{"formula": "ordered Mg₀.₂₅Zn₀.₇₅S₀.₅Se₀.₅", "sg": "P3m1", "case": "neutral Se on the S site (Se(S)) (site 2 of 4), calculated in a cell of 64 atoms", "xc": "DFT (LDA)", "calculated widest band gap in the vicinity of the Fermi level [eV]": 1.443, "calculated occupied-unoccupied gap [eV]": 1.443}
{"formula": "NiCu₂Sn₄(001) surface", "sg": "C2/m", "case": "film 10.3 angstroms in thickness", "xc": "r2SCAN+rVV10", "workfunction [eV]": 4.43}
{"formula": "Hg₂Zn₅S₆Te", "sg": "R3m", "case": "neutral vacant Hg site (Va(Hg)) (site 1 of 2), calculated in a cell of 42 atoms", "xc": "DFT (LDA)", "remark": "doubtful: the moment doesn't fit the electron count, so bands are partly filled on this k-mesh", "net spin magnetic moment per cell [Bohr magnetons]": 0.573, "maximum atom-resolved spin moment [Bohr magnetons]": 0.088}
{"formula": "ScAgSn₂Se₄", "sg": "P2/m", "case": "neutral Sc on the Sn site (Sc(Sn)) (site 2 of 2), 32-atom supercell, elemental reference states", "xc": "rev-vdW-DF2", "remark": "doubtful: it includes the strain energy of another functional's geometry", "formation energy [eV]": -2.41}
{"formula": "ReNi₄", "sg": "I4/m", "xc": "MACE-MPA-0 (machine-learned potential)", "average volume per atom [Å³/atom]": 11.7}
{"formula": "LuBiO₃", "sg": "Pnma", "case": "Sb-on-Bi substitution (Sb(Bi)), Sb doping level: 25%", "xc": "DFT-HSE06", "lattice parameter a [Å]": 6.175, "unit cell dimension b [Å]": 8.256, "c-axis length [Å]": 5.649, "mean dopant-site bond length (CN = 3) [Å]": 2.020, "per-atom volume change ΔV/V0 [%]": -0.451}
{"formula": "Y3Fe4B4C3", "sg": "I4/mmm", "case": "F substituting for B (site 1 of 2), 25% F", "xc": "DFT-PBEsol", "density of states N(E) averaged over approximately EF ± 0.4 eV [states/eV per atom]": 0.553, "spin polarization near the Fermi level [%]": -35.45, "net spin magnetic moment per cell [Bohr magnetons]": 8.701, "maximum atom-resolved spin moment [Bohr magnetons]": 2.500}
{"formula": "ordered PtSe₁.₄Te₀.₆", "sg": "Cm", "case": "neutral interstitial Se (Seᵢ), calculated in a cell of 45 atoms", "xc": "r2SCAN+D3(BJ)", "largest displacement of a host atom [Å]": 0.859}
{"formula": "MgPt5P", "sg": "P4/mmm", "case": "Pb substituting for Mg, 1 in 4", "xc": "SevenNet-0 (machine-learned potential)", "substitution energy [eV]": 2.10}
{"formula": "cubic zirconium vanadate", "sg": "Pa3̄", "case": "Ir-on-Zr substitution (Ir(Zr)), 1 in every 4 substituted", "xc": "DFT-r2SCAN", "substitution energy [eV]": 9.47}
{"formula": "BiIn₂Sb₃Te₉", "sg": "Cm", "case": "ultrathin sheet, 1L", "xc": "vdW-DF-C09", "ionisation energy [eV]": 5.02}
{"formula": "Sc4SnSe3", "sg": "Cmmm", "xc": "DFT-HSE06", "density of states N(E) averaged over approximately EF ± 0.4 eV [states/eV per atom]": 0.356}
{"formula": "tetragonal silver cadmium iodide", "sg": "I4̄2m", "xc": "PET-MAD-S 1.6 (machine-learned potential)", "E_f [eV per atom]": -0.62}
{"formula": "MnNi₂", "case": "slab cut parallel to the (001) plane, approx. thickness: 11 Å, orientation: {100} (parent cubic basis), substitution: Fe for outermost Mn", "xc": "DFT-HSE06", "workfunction [eV]": 4.49}
{"formula": "CaBSi(112̄0) surface", "sg": "P6̄m2", "case": "film 8.8 angstroms in thickness", "xc": "WC", "remark": "doubtful", "density of states N(E) averaged over approximately EF ± 0.2 eV [states/eV per atom]": 0.393}
{"formula": "Hf6C5", "sg": "R-3m", "case": "neutral Hf vacancy (site 1 of 3), 33-atom cell", "xc": "HSE12s", "density of states N(E) averaged over approximately EF ± 0.4 eV [states/eV per atom]": 0.269}